LiInO$_{2}$ (P6$_{3}$/mmc), pressurized to 4 GPa / PBEsol (remark: doubtful: it includes the strain energy of another functional's geometry) / enthalpy relative to the P-6m2 structure: 80.09 meV/atom